Calculated properties

| Crystal | Case | Theory | Remark | ¹H Fermi contact hyperfine coupling [MHz] | A_min(¹H) (hyperfine principal value of smallest magnitude) [MHz] | Principal ¹H hyperfine coupling constant of intermediate magnitude [MHz] | Strongest principal hyperfine coupling to the hydrogen-1 nucleus [MHz] |
|---|---|---|---|---|---|---|---|
| amorphous InGaZnO4 | H atom (neighbours Zn at 1.65 Å (which has 4 O), Zn at 2.11 Å (3 O), In at 2.25 Å (3 O); nearest O at 2.65 and 2.71 Å) at an O vacancy holding one H (charge 0; as H on metal; the missing O was bonded to 1 In and 3 Zn; nearest metals In at 1.6 Å, Zn at 2.2 Å, Zn at 2.3 Å, Zn at 3.0 Å and In at 3.2 Å) | r2SCAN meta-GGA | not checked against measurements; a learned potential made the glass; it may ionize in a larger cell; this form is never the stable one in HSE06 | 165 | 157 | 158 | 179 |